a-Si3N4 with 4.3 NH2/nm² and 4.3 NH/nm², etch step (*N)2SiF2 + HF(g) → (*N)SiF3 + *NH (HF breaking the Si-N back bond, with a neighbouring group of the surface as the proton's relay; once the site has reacted with 1 HF), at the Si that starts bonded to F at 1.59, F at 1.60, N at 1.72 and N at 1.73 Å, whose 1.73 Å bond breaks, 1.16 nm² cell by r2SCAN+rVV10 (remark: its edge-sharing tetrahedra may be unusually reactive; one patch of a glass that a learned potential made; one site of one small amorphous model; the surface is metastable, as it has a lower form) => out-of-plane dipole change per cell with the reaction products still adsorbed (relative to the surface before reaction, positive outwards) 0.03 e Å
H-terminated Si(110) (one H per surface Si atom), etch step (*Si)(*SiH)2SiH + CF2(g) → (*SiH)2SiH-CF2-*Si (CF2 inserting into the Si-Si back bond), 1.25 nm² cell by r2SCAN+rVV10 => change in surface-normal dipole per cell at the TS vs. the pre-reaction surface (outward positive) 0.02 e Å, q_Hirshfeld(reacting C, TS) 0.12 e, out-of-plane dipole change per cell with the reaction products still adsorbed (relative to the surface before reaction, positive outwards) -0.08 e Å
(2×1) Si0.5Ge0.5(100) with one fluorine atom chemisorbed on each atom of the surface dimers, etch step (*Si)SiF3 → *SiF + SiF2(g) (SiF2 leaving; once the site has reacted with 2 F2), at the Si that starts bonded to F at 1.56, F at 1.58, F at 1.59 and Si at 2.34 Å, whose 1.59 Å bond breaks, whose 2.34 Å bond breaks, 1.22 nm² cell by r2SCAN+rVV10 (remark: may include the relief of strain in an etched pit; one random arrangement of the alloy) => dipole moment change Δμz per cell (z pointing out of the surface, after minus before the step, any volatile product removed) -0.01 e Å
amorphous SiO2 with 4.1 OH per nm², etch step (*O)3SiF + H2(g) → (*O)2SiHF + *OH (H2 breaking the Si-O back bond), at the Si that starts bonded to F at 1.58, O at 1.60, O at 1.61 and O at 1.63 Å, whose 1.63 Å bond breaks, 1.45 nm² cell by r2SCAN+rVV10 (remark: one patch of a glass that a learned potential made; one site of one small amorphous model; the reference surface relaxed to a lower form; the surface is metastable, as it has a lower form) => out-of-plane dipole change per cell with the reaction products still adsorbed (relative to the surface before reaction, positive outwards) 0.24 e Å
Ge(110), with one H on each top Ge atom, etch step (*Ge)(*GeH)2GeH + HF(g) → (*Ge)(*GeH)2GeF + H2(g) (HF replacing H), 1.36 nm² cell by r2SCAN+rVV10 => change in surface-normal dipole per cell at the TS vs. the pre-reaction surface (outward positive) -0.06 e Å, q_Hirshfeld(reacting Ge, TS) 0.17 e, q_Hirshfeld(reacting F, TS) -0.22 e, dipole moment change Δμz per cell (z pointing out of the surface, after minus before the step, any volatile product removed) -0.16 e Å